Calculated properties

r2SCAN+D3(BJ) gives a sheet of CdBr2 (space group P63mc) (2 layers) an energy of cleavage of 0.21 J m-2. HSE06+D3 predicts that an ultrathin sheet of S2Se8Sn5 (space group #12) (2-layer-thick film) has an energy of cleavage of 0.22 J m-2. rev-vdW-DF2 predicts that a sheet of TaMoReS6 (space group Cm) (2 layers) has an energy of cleavage of 0.38 J m-2. r2SCAN+rVV10 gives an ultrathin sheet of zirconium monotelluride (space group #129) (2-layer-thick film) an energy of cleavage of 0.55 J m-2. r2SCAN+D3(BJ) gives an ultrathin sheet of Mo2S3Te (space group #10) (3-layer-thick film) an energy of cleavage of 0.48 J m-2. r2SCAN+rVV10 gives a sheet of WTe2 (space group Pmn21) (1 layer) an energy of cleavage of 0.34 J m-2. r2SCAN+D3(BJ) predicts that an ultrathin sheet of germanium phosphide (space group #164) (2-layer-thick film) has an energy of cleavage of 0.30 J m-2. HSE06+D3 predicts that an ultrathin sheet of Hf3S5Te (space group #157) (2-layer-thick film) has an energy of cleavage of 0.23 J m-2.